## Pd6InBi2 (10-10) surface in P-62m, slab thickness = 13.0 Å
GGA-PBEsol results
theoretical bandgap: 0.0 eV

## SrCuAlN in P4/nmm
HSE06 results
theoretical bandgap: 0.0 eV